Within r²SCAN+SOC, rhombohedral CdN$_{2}$Zr (R$\bar{3}$m) is found to have an energy of formation of -0.91 eV/atom.
monoclinic Pb$_{4}$Se$_{3}$Te (C2/m) was studied in r2SCAN meta-GGA, where its energy of formation equals -0.63 eV/atom.
tetragonal MoRuTaTi (P4mm) was studied in GGA-PBEsol, where its energy of formation equals -0.39 eV/atom.
Within PBEsol+D3(BJ), InGaBi2 (I-42d) (remark: doubtful: it includes the strain energy of another functional's geometry) is found to have an energy of formation of 0.15 eV/atom.
tetragonal Mg$_{2}$NbZn$_{3}$ (P4/mmm) was studied in r²SCAN+SOC, where its energy of formation equals -0.06 eV/atom.
SnSiC (P-3m1) was studied in GGA-PBEsol, where its energy of formation equals 0.58 eV/atom.
tetragonal CaCu$_{3}$Sc$_{2}$ (P4/mmm) was studied in GGA-PBEsol, where its energy of formation equals -0.18 eV/atom.
Within rVV10, trigonal HfRe$_{3}$S$_{6}$Te$_{2}$ (P3m1) is found to have an energy of formation of -0.46 eV/atom.